## cesium strontium chloride CsSrCl3 (space group Cmcm, #63), +1.5% biaxial strain in the (100) plane
DFT (PBEsol) results
lattice parameter along the a axis: 4.262 Å
unit-cell parameter b: 14.47 Å
length of lattice vector c: 10.94 Å
density: 3.218 g/cm³
average nearest-neighbor distance: 2.988 Å
distance from chlorine to the closest atom in its first coordination shell: 2.867 Å